r²SCAN+rVV10 on r²SCAN geometries predicts that the recoil ejection of H from the surface of (100) face of silicon, 2×1 reconstructed and covered with one hydrogen per dimer atom, after gaining 3.4 HF units per square nanometer (H atom 1.92 Å below the topmost atom, with 1 H-Si bond to the surface, recoil along the outward surface normal, 1.18 nm² cell, 0 K) (remark: the same calculation in r2SCAN missed its lab check on differences between elements' cohesive energies) has a frozen-atom removal energy (to take neutral H far away with every atom frozen) of 3.52 eV. r²SCAN+rVV10 on r²SCAN geometries gives the recoil ejection of AlBr from the surface of aluminum (110) (clean starting surface, added bromine coverage 6.7 nm⁻²) (outward-normal kick to the whole AlBr group incl. shared ligands, 7 Al-Al, 1 Al-Br and 1 Br-Al bonds to the surface, Al 2.24 Å below the highest atom, 0.90 nm² cell, 0 K) (remark: the same calculation in r2SCAN missed its lab check on differences between elements' cohesive energies) a frozen-atom removal energy (to take neutral AlBr far away with every atom frozen) of 3.23 eV. r²SCAN+rVV10 on r²SCAN geometries gives the recoil ejection of HfBr from the surface of a-HfO₂ with 6.7 OH per nm², modified by swapping OH for Br at 1.7 per nm² (HfBr launched as a whole along the outward normal, its Hf having 5 bonds to surface O and lying 2.58 Å below the outermost atom, 1.19 nm² surface cell, T = 0 K) (remark: not checked against measurements; a learned potential made the glass) a frozen-atom removal energy (to take neutral HfBr far away with every atom frozen) of 20.45 eV. r2SCAN predicts that the recoil ejection of InBr from the surface of a-InGaZnO₄ with each replaced O exchanged for 2 Br, 3.4 per nm², starting from the bare surface (InBr pushed outward along the surface normal as a whole, 3 In-O and 2 In-Br bonds to the substrate, In 1.86 Å under the highest atom, 1.16 nm² surface cell, 0 K) (remark: not checked against measurements; a learned potential made the glass) has a frozen-atom removal energy (to take neutral InBr far away with every atom frozen) of 6.59 eV. RPBE on r²SCAN geometries predicts that the recoil ejection of F from the surface of initially bare α-Al2O3(0001), then modified (added HF: 0.7 per nm²) (topmost F, bonded to 1 surface Al atom, initial velocity along the outward normal, 1.37 nm² supercell, T = 0 K) (remark: not checked against measurements) has a frozen-atom removal energy (to take neutral F far away with every atom frozen) of 7.04 eV. HSE06 on r²SCAN geometries predicts that the recoil ejection of H from the surface of hydrogen-terminated Si₀.₅Ge₀.₅ (100)-(2×1) with singly capped dimer atoms, modified by adding 0.8 × 10¹⁴ cm⁻² of HCl (H atom 0.41 Å below the topmost atom, with 1 H-Ge bond to the surface, recoil along the outward surface normal, 1.22 nm² cell, 0 K) (remark: not checked against measurements) has a frozen-atom removal energy (to take neutral H far away with every atom frozen) of 3.16 eV. r²SCAN+rVV10 on r²SCAN geometries predicts that the recoil ejection of Cl from the surface of initially bare Mo(110), then modified (added Cl: 10.7 per nm²) (kick along the outward normal to the Cl atom, which has 1 Cl-Mo bond to the surface and is outermost, 0.84 nm² cell at 0 K) (remark: the same calculation in r2SCAN missed its lab check on differences between elements' cohesive energies) has a frozen-atom removal energy (to take neutral Cl far away with every atom frozen) of 3.55 eV.